Calculated properties

| Formula | Space group | System | Functional | Remark | Result |
|---|---|---|---|---|---|
| orthorhombic K3AuSn4 (110) | Pmmn, No. 59 | top layer a half-occupied layer of K, then K and Sn, from the bulk band edges | HSE | - | electron affinity 2.13 eV |
| orthorhombic BaAuSF | Cmme, No. 67 | F(i), under the most favorable growth conditions for the defect | r2SCAN with HSE06 band edges | - | formation energy with Fermi level at valence band top (charge +1) 2.57 eV |
| O1-NiO2 | P-3m1 | Cl on O's site | r2SCAN+rVV10 with HSE06 band edges | - | transition level above valence band (+1/0) 1.67 eV; transition level below conduction band (+1/0) 0.81 eV; transition level above valence band (0/-1) 2.09 eV; transition level below conduction band (0/-1) 0.39 eV |
| cubic Mg(NO3)2 (100) | Pa-3, No. 205 | top layer O, then NO | r²SCAN | - | filled surface states above valence top 1.13 eV; tensile surface stress averaged over directions 0.5 N/m |
| monoclinic CaAl2O4 | P21/m, No. 11 | O(i), under the most favorable growth conditions for the defect | r2SCAN with HSE06 band edges | further charges may be stable | formation energy with Fermi level at valence band top (charge +1) 1.96 eV; formation energy with Fermi level at valence band top (charge 0) 3.08 eV; formation energy with Fermi level at valence band top (charge -1) 5.77 eV; formation energy with Fermi level at valence band top (charge -2) 9.59 eV |
| BiSbTe3 | R3m | Te on Bi's site | HSE | - | transition level above valence band (+1/-1) 0.34 eV; transition level below conduction band (+1/-1) 0.30 eV |
| orthorhombic CaTiN2 (100) | Pmmn, No. 59 | top layer CaTiN2, then CaTiN2, from the bulk band edges | HSE | - | electron affinity 2.24 eV |
| ScHCl | R-3m | (0001) surface, ending in Cl over Sc | r2SCAN+rVV10 | - | cleavage energy 15.8 meV/Å²; tensile surface stress averaged over directions 0.0 N/m |
| trigonal ordered Mg0.5Cd0.5Te | P3m1, No. 156 | Cd(Te), 1a site (0, 0, 0.63), most favorable growth conditions for the defect | r2SCAN+rVV10 with HSE06 band edges | - | formation energy with Fermi level at valence band top (charge +2) 0.01 eV; formation energy with Fermi level at valence band top (charge +1) 1.15 eV; formation energy with Fermi level at valence band top (charge 0) 2.35 eV; formation energy with Fermi level at valence band top (charge -1) 4.48 eV; formation energy with Fermi level at valence band top (charge -2) 6.81 eV; formation energy with Fermi level at valence band top (charge -3) 9.59 eV |
| triclinic C9H9ClCuN5 (111) | P-1, No. 2 | top layer H, then CHCl, from the bulk band edges | HSE | - | electron affinity 2.85 eV |
| Heusler Co2TiAl (100) | Fm-3m, No. 225 | top layer a half-occupied layer of Co, then TiAl | r²SCAN | - | surface energy 3.03 J/m2 |
| Ba7B4S13 | C2/c | (010) surface, ending in S over 2 S | r2SCAN+rVV10 | - | surface energy 0.37 J/m2 |
| hexagonal Sc2(SeO3)3 | P63/m, No. 176 | Mg(Sc) | HSE | further charges may be stable | transition level above valence band (0/-1) 0.86 eV; transition level below conduction band (0/-1) 4.85 eV |
| C24H20BNa | I-42m | (100) surface, ending in 2 H over 2 H, 2 C, 2 H, 2 C, 2 C and 2 C, from the bulk band edges | r2SCAN+rVV10 | - | ionization energy 5.50 eV |
| monoclinic Hg2Ge2AsP3 | C2, No. 5 | Al(Ge) | HSE | - | transition level above valence band (0/-1) 0.00 eV; transition level below conduction band (0/-1) 0.49 eV |
| trigonal HfW2O8 | P-3m1, No. 164 | - | r2SCAN+rVV10 | - | nearest neighbours (W–O) 1.72 Å; nearest neighbours (Hf–O) 2.06 Å |